According to PBEsol on r2SCAN+rVV10 geometries, a free-standing (100) film of 2 cation layers cut from polar orthorhombic (Pca21) HfO2 (polar axis c, in-plane lattice relaxed, with areas as cut, bare) (remark: not checked against measurements) has a relative energy of the parent bulk polymorph, referenced to bulk monoclinic P21/c of 60.0 meV per cation. At the r2SCAN+rVV10 level, a free-standing (001) slab of monoclinic (P21/c) Hf0.5Zr0.5O2 with 2 cation layers (alternating Hf and Zr planes, in-plane lattice parameters relaxed, as-cut areas used, clean surfaces) (remark: not checked against measurements) shows a relative energy of the parent bulk polymorph, referenced to bulk monoclinic P21/c of 0.4 meV per cation.